1. CrGaSe3 (Cc), Pb on the Cr site, substitution level 1/6: rVV10 total magnetic moment per cell 14 Bohr magnetons, highest spin moment of any atom 2.927 Bohr magnetons
2. Pb5Sn3Te8 (Cmmm), neutral Pb vacancy (site 1 of 3), pure-element reservoirs, 32-atom supercell: optB86b-vdW (remark: doubtful: it includes the strain energy of another functional's geometry) formation energy 2.0 eV
3. HfZrNbS6 (P312), 2D slab, 1L: vdW-DF3-opt2 (remark: doubtful: it includes the strain energy of another functional's geometry) ΔH_f -1.4 eV per atom
4. Rb3KSn2I12 (P1): MACE-MPA-0 (machine-learned potential) G_VRH 2.29 GPa, Young's modulus (Voigt–Reuss–Hill average) 6.30 GPa, highest Gamma-point phonon wavenumber of the calculated cell 144.4 cm^-1, E_mix (ref. K2SnI6 and Rb2SnI6, both P21/c) 0.645 meV per atom, Poisson's ratio ν_H in the Hill approximation 0.376, longitudinal sound speed in the polycrystalline material 1.669 km/s
5. TiPtGe2(010) surface (Pmc21), 12.9 Å slab: DFT (r2SCAN) N(E) within ~0.2 eV of E_F 0.569 states/eV per atom
6. Ca2PtP (Amm2), (010) surface, 8.6 Å film: DFT (r2SCAN) mean nearest-neighbor separation 2.660 angstrom, vertical distance between the film's topmost and bottommost nuclei 6.382 angstrom, shortest interatomic distance 2.240 angstrom
7. SnPb5S3TeSe2 (Cm): DFT (r2SCAN) mass per unit volume 7.365 g/cm3, mean nearest-neighbor separation 2.921 angstrom, a 22.51 angstrom, b-axis lattice constant 4.314 angstrom, c lattice constant 7.550 angstrom, ∠(a, c) of the conventional cell 109.1 °
8. Fe8Pt4NiPd (Amm2): DFT (PBEsol) Pd–neighbour distance averaged over the 13 closest atoms 2.687 angstrom
9. Ag4Cu2Ni3 (Cm): EAM (force field) compression modulus 112 GPa
10. CrWCN (P3m1), (11-20) surface, 8.4 Å film: hybrid DFT (HSE06) work function φ 4.7 eV
11. Ni3Ag5Au4In4 (P-43m): v2-sregTM N(E) within ~0.4 eV of E_F 0.407 states/eV per atom
12. Ta5VSn2 (P-4m2): DFT-LDA N(E) within ~0.4 eV of E_F 1.112 states/eV per atom
13. Ag3Cu2 (R-3m), Fe on the Cu site (next to 3 Ag and 9 Cu), substitution level 1/16: r2SCAN+rVV10 (remark: doubtful: it includes the strain energy of another functional's geometry) substitution energy E_sub 0.7 eV
14. Fe5Si3 (P63/mcm), Ga on the Fe site (15-fold site), substitution level 1/20: PET-OMat-S (machine-learned potential) substitution energy E_sub 0.9 eV
15. Nb3Zr3GeSi2 (P-62m): PET-MAD-S 1.6 (machine-learned potential) V/N 18 Å^3/atom
16. VRhSb(110) surface (F-43m), 4.2 Å slab: DFT-LDA (remark: doubtful: the gap is so narrow that the bands may be crossed or inverted) calculated E_gap 0.0 eV
17. NbFeP(010) surface (Pnma), 5.3 Å slab: DFT (PBEsol) N(E) within ~0.2 eV of E_F 1.000 states/eV per atom, spin polarization near the Fermi level -3.90 %, highest spin moment of any atom 1.130 Bohr magnetons
18. Ge6SiC (P1), neutral C vacancy, 32-atom cell, from the pure elements: PET-OMat-S (machine-learned potential) formation energy -1.4 eV
19. Cs3CoH6(110) surface (Fm-3m), 6.2 Å slab: hybrid DFT (HSE06) surface energy γ 0.2 J/m^2
20. Bi2Sb2Se3Te3, As on the Se site (3-fold site) in a sheet, substitution level 1/6: LAK (remark: doubtful) work function φ 5.3 eV
21. MgTi2C (R-3m), neutral Mg vacancy, supercell size: 28 atoms: DFT (PBEsol) (remark: doubtful: the average over energy may be far from the value at the Fermi level itself, and can even change the other way) N(E) within ~0.4 eV of E_F 0.582 states/eV per atom
22. Hf2Ti2Se7Te, neutral Se vacancy (site 7 of 7) in a sheet, 36-atom cell: hybrid DFT (HSE06) N(E) within ~0.4 eV of E_F 0.239 states/eV per atom
23. Mo5Sb4 (I4/m), Sn substituting for Sb, 1 in 12: hybrid DFT (HSE06) N(E) within ~0.4 eV of E_F 0.418 states/eV per atom
24. Ni5SbGe2S8 (P1), two dopants in close proximity: r2SCAN+SOC N(E) within ~0.4 eV of E_F 0.639 states/eV per atom
25. NbMo(110) surface (Pm-3m), 6.8 Å slab: PET-OMAD-S (machine-learned potential) surface energy γ 2.7 J/m^2
26. Mg3SiO (Imma): DFT (r2SCAN) N(E) within ~0.4 eV of E_F 0.059 states/eV per atom
27. skippenite (Bi2Se2Te) (R-3m): r2SCAN+rVV10 a 4.236 angstrom, c lattice constant 29.80 angstrom; vs experiment: a = 4.183, c = 29.137 Å (tetradymite-type)
28. ordered W0.5Mo0.5Se2 (R3m), neutral Se vacancy (site 1 of 4), pure-element reservoirs, 24-atom supercell: MACE-MPA-0 (machine-learned potential) (remark: doubtful: it includes the strain energy of another functional's geometry) formation energy 2.4 eV
29. Ru2NiCu (P4/mmm), (110) surface, 9.0 Å film: hybrid DFT (HSE06) (remark: doubtful: it includes the strain energy of another functional's geometry) surface energy γ 2.6 J/m^2
30. Ca2MnPt4Ga3 (P-4m2), neutral interstitial N atom, supercell size: 30 atoms: DFT (PBEsol) N(E) within ~0.4 eV of E_F 0.466 states/eV per atom, spin polarization near the Fermi level -6.69 %, total magnetic moment per cell 10.87 Bohr magnetons
31. AcIrCoO6 (P312): DFT (r2SCAN) (remark: doubtful: the average over energy may be far from the value at the Fermi level itself, and can even change the other way) N(E) within ~0.4 eV of E_F 0.359 states/eV per atom
32. IrRh3, slab cut parallel to the (111) plane, around 11 Å in thickness: hybrid DFT (HSE06) N(E) within ~0.2 eV of E_F 0.993 states/eV per atom